At the PBEsol level, tetragonal Ir2La3Rh2Zr (P4mm) shows a heat of formation of -0.6 eV/atom. According to r2SCAN, tetragonal Ca3O7Ti2 (I4/mmm) has a heat of formation of -3.4 eV/atom. Measurements on Ca3O7Ti2 (Cmc21) find a formation enthalpy of -4004 kJ/mol (298 K). According to SevenNet-0 (machine-learned potential), rhombohedral BiCGa (R-3m) (remark: doubtful: it includes the strain energy of another functional's geometry) has a heat of formation of 0.7 eV/atom. At the r²SCAN+rVV10 level, trigonal AsBrSe (P3m1) shows a heat of formation of -0.4 eV/atom. At the PBEsol level, rhombohedral B4MoW (R-3m) (R-3m order with 14% unlike pairs) shows a heat of formation of -0.4 eV/atom. According to r2SCAN, tetragonal K2Na2PoTe (P4/nmm) has a heat of formation of -1.1 eV/atom. At the r²SCAN+SOC level, trigonal CHfInNb (P-3m1) shows a heat of formation of -0.7 eV/atom. According to r2SCAN, tetragonal Ag3AuBa2Sn4 (P-4m2) has a heat of formation of -0.5 eV/atom. At the MACE-MPA-0 (machine-learned potential) level, rhombohedral As2Ga6InN5 (R3m) shows a heat of formation of -0.2 eV/atom. According to MS-PBEl, monoclinic MoN2Ta2W (P2_1/m) (remark: doubtful: it includes the strain energy of another functional's geometry) has a heat of formation of -0.7 eV/atom. At the LDA level, hexagonal Ag2Nb3 (P6_3/mmc) (remark: doubtful: it includes the strain energy of another functional's geometry) shows a heat of formation of 0.8 eV/atom. At the RPA@r²SCAN level, tetragonal AgMo4 (I4/m) shows a heat of formation of 0.4 eV/atom.